Calculations on the band of the umbrella of CH3 bonded to N (one mode per cell) at the reacting site before the step O-Hf(NEtMe)(OH)2* + H2O → O-Hf(OH)3* + HNEtMe (earlier: Hf(NEtMe)4 binds at O-H and loses NEtMe as HNEtMe, then H2O replaces the grafted group's NEtMe with OH, releasing HNEtMe (twice)) on alpha-cristobalite SiO2 (101) surface carrying 4.9 × 10¹⁴ single silanols/cm² (1.6 nm² per periodic cell) with rev-vdW-DF2 (remark: not checked against measurements) yield an out-of-plane IR intensity per cell of 2.9 km/mol.